Calculated properties

vacancy-ordered double perovskite cesium hexabromoplatinate; r2SCAN+rVV10 and r2SCAN; wavenumber of the most intense infrared band 228 1/cm; band strength A of the most intense IR absorption 148 km/mol; total integrated IR intensity 259 km/mol; maximum polar LO phonon wavenumber 233 1/cm